At the DFT-HSE06 level, Pb4CaTe5 in I4/mmm, no. 139 shows a formation energy of -0.74 eV per atom.